Simulation summary

Crystal & System & Functional & Remark & ZFS parameter D (spin-spin only) [MHz] & Magnitude of the spin-spin contribution to the fine-structure parameter E [MHz] \\
\hline
Ga1 P1 & vacancy–S complex (V$_{\mathrm{Ga}}$–S$_{\mathrm{P}}$), charge state 0, S = 1, approximately C_3v symmetry & hybrid DFT (HSE06) & such values missed their lab check; not corrected for spin contamination & 873 & 0.00 \\